formula	system	method	net spin on the atom (in its Voronoi cell) [electrons]
4H-silicon carbide	substitutional vanadium on the Si site adjacent to substitutional F on the C site, 4H polytype, charge +3, spin 1/2, on the quasi-cubic site of C and the quasi-cubic site of Si, about C1 symmetry, nucleus: F with 1 Si at 1.82 Å, part of the defect, 2.82 Å from the atom with the most spin	PBEsol on HSE06 geometries	0.009